Computed values

Q: What does r²SCAN give for Cs2CuAuCl2Br4 (I4/mmm)?
A: The conduction-band effective mass is 0.30 m₀.

Q: What does PBEsol give for In2Ga2GeO8 (C2/m) (-3% biaxial strain in the (001) plane, other dimensions held)?
A: The conduction-band effective mass is 0.26 m₀.

Task: estimate the WC result for Cd2PbSe2Te (#156).
Answer: conduction-band effective mass 0.18 m₀

Task: estimate the HSE03 result for NaSrHgBi (#216) (biaxial ε∥ = -3%, (001) plane).
Answer: conduction-band effective mass 0.19 m₀